According to r²SCAN, a Ga atom (bonded to 4 O; 3.91 Å from the defect) at an O vacancy holding two H (charge +2; as one H on metal and a hydroxyl; the missing O was bonded to 2 Ga and 1 Zn; nearest metals Ga at 1.8 Å, Zn at 1.9 Å, Ga at 2.4 Å, In at 2.8 Å and Zn at 3.6 Å) in a-InGaZnO₄ cooled at a rate of 270 × 10¹² K/s (remark: not checked against measurements; a learned potential made the glass; includes a lasting rearrangement of the glass; without the cell's charged background, about 0.2 eV higher per unit of positive charge; with the core hole its sign may differ) has an initial-state Ga 1s binding energy relative to the average for gallium in the defect-free film of 0.62 eV and a Ga 1s BE shift (initial state only, same atom, defective minus pristine) of -0.05 eV.